Simulation summary

potassium titanium fluoride (KTiF₄) [#63] by DFT (r2SCAN) → E_f -3.52 eV/atom
calcium aluminum ruthenium oxide (CaAlRuO₅) [#15] by DFT (r2SCAN) → E_f -2.38 eV/atom
quadruple perovskite Cr₄Mn₃BiO₁₂ by r2SCAN+U → E_f -2.12 eV/atom
nickel rhodium fluoride (NiRhF₇) [#20] by r2SCAN+U → E_f -1.79 eV/atom
intermetallic Zr₅Cd₃ [#193] by DFT-PBE → E_f 0.00 eV/atom
lanthanum osmium arsenide (LaOsAs₂) [#51] by DFT (r2SCAN) → E_f -0.80 eV/atom
titanium tungsten osmium silicide (Ti₂W₂Os₂Si₃) [#46] by DFT-PBE → E_f -0.55 eV/atom
scandium nickel aluminum silicide (Sc₄NiAlSi₄) [#59] by DFT (r2SCAN) → E_f -0.79 eV/atom
bismuth magnesium aluminum telluride (Bi₂Mg₃Al₂Te₃) [#44] by DFT (r2SCAN) → E_f -0.60 eV/atom
hafnium iron cobalt boride (Hf₂Fe₃Co₃B₄) [#191], without spin polarization by DFT (r2SCAN) → E_f -0.35 eV/atom
MnNa₂GeO₄ [#7] by r2SCAN+U → E_f -2.02 eV/atom
Cr2B2O5 [Cmmm] by r2SCAN+U → E_f -2.24 eV/atom